Calculated properties

The (021) surface of beta-TeO2 (space group Pbca) (ending in O over Te) was studied in r2SCAN+rVV10, where its surface energy equals 0.28 J m-2.

The (010) surface of orthorhombic LaYO3 (space group Pnma) (ending in half a plane of LaO over O) was studied in r²SCAN, where its surface energy equals 1.59 J m-2.

The (010) surface of Ti₃VC₃ (space group Cmcm) (outermost layer V, subsurface Ti₂C₃) was studied in r²SCAN, where its surface energy equals 1.88 J m-2.

The (101̄1) surface of NaHoSe₂ (space group R3̄m) (outermost layer half a plane of Na, subsurface Se) was studied in r2SCAN+rVV10, where its surface energy equals 0.80 J m-2.

Within r2SCAN+rVV10, the (120) surface of smirnite (Bi₂O₂(TeO₃)) (outermost layer Te, subsurface BiO) is found to have a surface energy of 0.62 J m-2.

The (010) surface of Ba7In2Se6F8 (space group C2/m) (ending in Ba7In2Se6F8 over Ba7In2Se6F8) was studied in r²SCAN, where its surface energy equals 0.58 J m-2.

Within r2SCAN+rVV10, the (110) surface of NaErCl₄ (space group P2/c) (outermost layer Cl, subsurface Cl) is found to have a surface energy of 0.29 J m-2.

The (10-1) surface of K2Co(CO3)2·4H2O (space group P21/c) (ending in 2 H over half a plane of O4H4, O and KC) was studied in r2SCAN+U+rVV10, where its surface energy equals 0.42 J m-2.

The (11-20) surface of SrInAsO (space group P63mc) (ending in SrInAsO over SrInAsO) was studied in r²SCAN, where its surface energy equals 0.71 J m-2.

The (101̄0) surface of NiAs-type CrTe (outermost layer Te, subsurface 2 Cr) was studied in r²SCAN, where its surface energy equals 0.47 J m-2.

Within r²SCAN, the (001) surface of LaIrIn2 (space group Cmcm) (ending in In over LaIr) is found to have a surface energy of 1.13 J m-2.

The (112̄0) surface of SrMnF₆ (space group R3̄m) (outermost layer 2 F, subsurface SrMnF₂) was studied in r2SCAN+U, where its surface energy equals 0.27 J m-2.

Within r²SCAN, the (010) surface of CaLaTi2O6 (space group Pmn21) (ending in 2 O over Ca) is found to have a surface energy of 1.29 J m-2.

The (001) surface of AgIn3P2Se2 (space group P-4m2) (ending in half a plane of Ag over Se) was studied in r2SCAN+rVV10, where its surface energy equals 0.33 J m-2.

The (110) surface of β-Fe₂O(PO₄) (outermost layer half a plane of Fe₂O₄, subsurface OP, Fe₂O₄ and OP, pattern: 2 of 2 that end so) was studied in r²SCAN, where its surface energy equals 1.28 J m-2.

The (011) surface of PbS (space group Pnma) (outermost layer S, subsurface Pb) was studied in r2SCAN+rVV10, where its surface energy equals 0.44 J m-2.